Simulation summary

LAK on r2SCAN geometries gives an O atom (bonded to 1 In and 2 Ga; 3.91 Å from the defect) at an O vacancy holding one H (charge +1; as H on metal; the missing O was bonded to 2 In and 1 Ga; nearest metals Ga at 1.5 Å, In at 2.2 Å, In at 2.7 Å, Ga at 3.5 Å and Ga at 3.6 Å) in a-InGaZnO4 (cooling rate 270 K/ps) (remark: such values missed their lab check; a learned potential made the glass) a quadrupole coupling C_Q of ¹⁷O of 3.73 MHz.